{"formula": "Ag3AlGa2Se6", "sg": "C2", "xc": "r²SCAN", "reciprocal of the direction-averaged inverse hole effective mass [mₑ]": 0.256, "highest Γ-point phonon frequency of the simulation cell [1/cm]": 355.2, "mixing enthalpy with respect to P-4m2 AgAlSe2 and P-4m2 AgGaSe2 [meV atom⁻¹]": 0.982}
{"formula": "RbHgInBr6", "sg": "#149", "xc": "TASK", "remark": "doubtful", "reciprocal of the direction-averaged inverse hole effective mass [mₑ]": 4.278}
{"formula": "CsBaCO3F", "sg": "#187", "xc": "vdW-DF-cx", "remark": "doubtful", "reciprocal of the direction-averaged inverse hole effective mass [mₑ]": 3.711}
{"formula": "Na4BaAs2", "sg": "#166", "xc": "vdW-DF-cx", "reciprocal of the direction-averaged inverse hole effective mass [mₑ]": 0.617, "GH [GPa]": 17.36, "Hill-averaged Young's modulus [GPa]": 42.85, "C11 [GPa]": 57.69, "C12 [GPa]": 18.40}
{"formula": "Rb2KAt3", "sg": "#164", "xc": "LDA", "reciprocal of the direction-averaged inverse hole effective mass [mₑ]": 0.718, "GH [GPa]": 6.29, "Hill-averaged Young's modulus [GPa]": 16.36, "C11 [GPa]": 21.83, "C12 [GPa]": 7.22}
{"formula": "InGa2Te2Se", "sg": "#8", "xc": "rVV10", "reciprocal of the direction-averaged inverse hole effective mass [mₑ]": 0.339, "GH [GPa]": 11.93, "Hill-averaged Young's modulus [GPa]": 30.66, "polycrystalline Poisson's ratio ν (Hill average)": 0.285}
{"formula": "Ba4N2BrI", "sg": "R-3m", "xc": "BEEF-vdW", "reciprocal of the direction-averaged inverse hole effective mass [mₑ]": 1.853}
{"formula": "KAg2AlF6", "sg": "#225", "xc": "PBEsol", "remark": "doubtful", "reciprocal of the direction-averaged inverse hole effective mass [mₑ]": 5.082}